DFT results

With HSE06, we obtain for Pb2MgSe3 [Immm] a first-shell Se bond distance (max.) of 3.163 Å.
Calculations on LuSe5 [Cmcm] with r2SCAN+D3(BJ) yield a first-shell Se bond distance (max.) of 3.004 Å.
Calculations on La4SeS3O4 [Cm] (under an applied pressure of 2 GPa) with r2SCAN yield a first-shell Se bond distance (max.) of 2.225 Å and a relative volume change of -2.096 %.
Calculations on USSe [Pnma] (uniaxial strain ε = +0.5% along [100]) with PBEsol yield a first-shell Se bond distance (max.) of 3.570 Å and a strain averaged over the two transverse directions of -0.166 %.
Calculations on GaAlSe3 [Cmc21] (-1% uniaxial strain along [001]) with r2SCAN+D3(BJ) yield a first-shell Se bond distance (max.) of 2.679 Å and a strain averaged over the two transverse directions of 0.138 %.
Calculations on ZnInGaSe3Te [P1] (-1.2% uniaxial strain along [100]) with HSE06 yield a first-shell Se bond distance (max.) of 2.613 Å and a strain averaged over the two transverse directions of 0.396 %.
Calculations on orthorhombic bismuth selenide [Pnma] with r2SCAN yield a first-shell Se bond distance (max.) of 3.212 Å.
Calculations on Cd4SeTeS2 [Amm2] (+1.6% equibiaxial strain in (100)) with r2SCAN yield a first-shell Se bond distance (max.) of 2.689 Å and a relative change in the (100) interplanar spacing of -1.496 %.
With r2SCAN+D3(BJ), we obtain for HfSnS3Se [Cm] (uniaxial strain ε = -1.6% along [010]) a first-shell Se bond distance (max.) of 2.678 Å and a strain averaged over the two transverse directions of 0.365 %.
With PBEsol, we obtain for AsSbSeTe2 [C2] (at 1 GPa) a first-shell Se bond distance (max.) of 2.694 Å and a relative volume change of -3.647 %.
With r2SCAN, we obtain for Cs2SnPbSe6 [P1] (-1% biaxial strain in the (001) plane) a first-shell Se bond distance (max.) of 2.811 Å.
With r2SCAN+D3(BJ), we obtain for Ti2PtSe6 [C2/m] (under an applied pressure of 3 GPa) a first-shell Se bond distance (max.) of 2.539 Å and a relative volume change of -6.885 %.